Calculated properties

- α-cristobalite SiO2(101) surface with 4.9 single silanol groups per nm², N atom (in Cl2H3HfN2; bonded to 2 H, N and Hf) of the adsorbed product of the step O-HfCl3* + N2H4 → O-HfCl2(NHNH2)* + HCl (earlier: HfCl4 binds at O-H and loses Cl as HCl), coverage 0.61 × 10¹⁴ cm⁻²: HSE06 ΔSCF on r2SCAN+rVV10 geometries (remark: not checked against measurements; the product may have lower forms) core-level N 1s binding-energy shift (relative to N bonded to 2 H and N in gaseous N2H4) 0.73 eV